Computed values

formula & space group & case & theory & a [Å] & lattice parameter b [Å] & c lattice constant [Å] & calculated density [g/cm³] & avg. NN distance r_NN [Å] & shortest Sc–neighbor distance in the first coordination shell [Å] \\
\hline
InN3Sc2 & Immm & under uniaxial strain of +2% in the [100] direction & r2SCAN & 3.302 & 4.537 & 9.630 & 5.679 & 2.251 & 2.242 \\